Computed values

When Hf2W2N3 (Imm2) is calculated with HSE12, the DOS within ~0.2 eV of E_F is 0.373 states/eV per atom.
When CdPb3Se2STe (No. 8) is calculated with PET-OMAD-S (machine-learned potential), the ΔE_f is -0.4 eV/atom.